Calculated properties

compound; symmetry; functional; result
HoK3O8P2; #11; r²SCAN; "mean Bader charge (K) 0.86 e; mean Bader charge (Ho) 2.31 e; mean Bader charge (P) 3.86 e; mean Bader charge (O) -1.58 e"
Ta3W; #123; r²SCAN; "mean Bader charge (Ta) 0.29 e; mean Bader charge (W) -0.86 e"
F6NO2Sb; #65; r2SCAN+rVV10; "mean Bader charge (Sb) 3.41 e; mean Bader charge (N) 1.07 e; mean Bader charge (O) -0.08 e; mean Bader charge (F) -0.72 e"
Ag2BaMg9; #141; r²SCAN; "mean Bader charge (Ba) 1.10 e; mean Bader charge (Mg) 0.79 e; mean Bader charge (Ag) -4.11 e"
Pd7Sb2Sn; #139; r²SCAN; "mean Bader charge (Pd) -0.28 e; mean Bader charge (Sn) 0.84 e; mean Bader charge (Sb) 0.57 e"
Fe4MnSi3; #38; r²SCAN; "mean Bader charge (Mn) 0.53 e; mean Bader charge (Fe) 0.02 e; mean Bader charge (Si) -0.20 e"
La3Mg2Al; P4/mmm; r²SCAN; "mean Bader charge (La) 0.83 e; mean Bader charge (Mg) -0.54 e; mean Bader charge (Al) -1.41 e"
Fe8GaTa3; #156; r²SCAN; "mean Bader charge (Ta) 0.93 e; mean Bader charge (Fe) -0.35 e; mean Bader charge (Ga) -0.01 e"
Cs3F9NpRb2; #164; r2SCAN+U; "mean Bader charge (Cs) 0.91 e; mean Bader charge (Rb) 0.89 e; mean Bader charge (Np) 2.76 e; mean Bader charge (F) -0.81 e"
AsO4Rb3; #62; r²SCAN; "mean Bader charge (Rb) 0.86 e; mean Bader charge (As) 2.73 e; mean Bader charge (O) -1.33 e"
La8SnBi3Te4; R-3m; r2SCAN+rVV10; "mean Bader charge (La) 1.54 e; mean Bader charge (Sn) -1.83 e; mean Bader charge (Bi) -1.62 e; mean Bader charge (Te) -1.40 e"
AgCl5FeK; #15; r2SCAN+U+rVV10; "mean Bader charge (K) 0.88 e; mean Bader charge (Ag) 0.62 e; mean Bader charge (Fe) 1.59 e; mean Bader charge (Cl) -0.62 e"
BaMg8Sr3; #160; r²SCAN; "mean Bader charge (Ba) 0.90 e; mean Bader charge (Sr) 1.18 e; mean Bader charge (Mg) -0.56 e"
AlRhZr; #62; r²SCAN; "mean Bader charge (Zr) 1.56 e; mean Bader charge (Rh) -2.98 e; mean Bader charge (Al) 1.42 e"
Cs3H8Rb5; #166; r2SCAN+rVV10; "mean Bader charge (Cs) 0.75 e; mean Bader charge (Rb) 0.78 e; mean Bader charge (H) -0.77 e"
C3H4N4O; #14; r2SCAN+rVV10; "mean Bader charge (C) 1.24 e; mean Bader charge (H) 0.43 e; mean Bader charge (O) -1.26 e; mean Bader charge (N) -1.04 e"
HfPt12In3; P4/mmm; r²SCAN; "mean Bader charge (Hf) 2.01 e; mean Bader charge (Pt) -0.45 e; mean Bader charge (In) 1.13 e"
CeCu2Se3; P21/m; r2SCAN+rVV10; "mean Bader charge (Ce) 1.75 e; mean Bader charge (Cu) 0.38 e; mean Bader charge (Se) -0.84 e"
Cl8PbRb6; #148; r2SCAN+rVV10; "mean Bader charge (Rb) 0.86 e; mean Bader charge (Pb) 1.29 e; mean Bader charge (Cl) -0.80 e"
B2Er3Ni7; #194; r²SCAN; "mean Bader charge (Er) 1.44 e; mean Bader charge (Ni) -0.52 e; mean Bader charge (B) -0.35 e"
F8Mn3O; #9; r2SCAN+U; "mean Bader charge (Mn) 2.10 e; mean Bader charge (O) -0.87 e; mean Bader charge (F) -0.68 e"
SrAu3; Pmmm; r²SCAN; "mean Bader charge (Sr) 1.48 e; mean Bader charge (Au) -0.49 e"
Cl5FeTl3; #97; r2SCAN+U+rVV10; "mean Bader charge (Tl) 0.76 e; mean Bader charge (Fe) 1.30 e; mean Bader charge (Cl) -0.72 e"
CuRh2Sc; #123; r²SCAN; "mean Bader charge (Sc) 1.58 e; mean Bader charge (Rh) -0.73 e; mean Bader charge (Cu) -0.11 e"